Task: estimate the DFT-PBEsol result for RuPdSi2 in Pmc2_1, #26 (remark: without LO-TO splitting).
Answer: highest zone-center phonon frequency 457 cm⁻¹

Task: estimate the DFT-PBEsol result for AlGaTe3 in Cc, #9 ((100) in-plane biaxial strain of -1%) (remark: without LO-TO splitting).
Answer: highest zone-center phonon frequency 334 cm⁻¹

Q: What does DFT-PBEsol give for HfTi2GeO8 in C2/m, #12 (remark: without LO-TO splitting)?
A: The highest zone-center phonon frequency is 798 cm⁻¹.

Task: estimate the DFT (r2SCAN) result for TaPd5 in Cmmm, #65 ((010) in-plane biaxial strain of +1.6%) (remark: without LO-TO splitting).
Answer: highest zone-center phonon frequency 209 cm⁻¹

Q: What does PET-OMat-S (machine-learned potential) give for YFeB2O6 in R-3, #148 (remark: not the ground state; without LO-TO splitting)?
A: The highest zone-center phonon frequency is 1192 cm⁻¹.

Task: estimate the PET-OMat-S (machine-learned potential) result for Ba2CoGa in R3m, #160 (remark: without LO-TO splitting).
Answer: highest zone-center phonon frequency 178 cm⁻¹

Task: estimate the DFT (r2SCAN) result for ZnPtAs in F-43m, #216 (remark: without LO-TO splitting).
Answer: highest zone-center phonon frequency 158 cm⁻¹

Task: estimate the rVV10 result for PdSe2Br2Cl4 in P-1 (remark: without LO-TO splitting).
Answer: highest zone-center phonon frequency 355 cm⁻¹